PBEsol run on orthorhombic BaHfTi2O7 (space group Imma) (remark: doubtful: the result may have an error that comes from the set-up or the analysis) finished: m_h* (harmonic average over directions) = 0.672 m_e
PBE+U run on tetragonal Sr2ZrTiO6 (space group P4/mmm) finished: theoretical E_gap = 2.23 eV
CHGNet 0.3.0 (machine-learned potential) run on NiCu3 (space group R-3m), +2% biaxial strain in the (0001) plane, other dimensions held finished: energy difference ΔE with respect to the unstrained lattice = 10.45 meV per atom, direction-averaged in-plane stress σ_ip (positive for tension) = 6.662 GPa
rev-vdW-DF2 run on hexagonal MoVS4 (space group P-6m2), external pressure of 0.5 GPa finished: magnetic moment = 0.12 μB per atom
PBEsol run on trigonal HgCd3S3Se (space group P3m1) finished: atomic volume = 25.8 Å3/atom
optB88-vdW run on NbAsO5 (space group Cc) (remark: doubtful: it includes the strain energy of another functional's geometry) finished: ΔH_f = -2.03 eV per atom
BLYP run on monoclinic Ag2PdSn (space group Pm), +2% biaxial strain parallel to (001) finished: DOS within ~0.2 eV of E_F = 0.404 states/eV per atom
AM05 run on Hf3ZrO8 (space group P1) finished: theoretical smallest valence-to-conduction band gap at the same k-point = 3.896 eV